Computed values

non-bridging O bonded to one Al, replaced by F, near the interface of a-Al2O3 on single-layer WSe2, 1.0 Å into the amorphous Al2O3 from interface 2
functional: HISS
remark: one site in one model; shallow levels aren't counted
equilibrium defect charge for any Fermi-level position within the band gap of monolayer WSe2: 0.00 e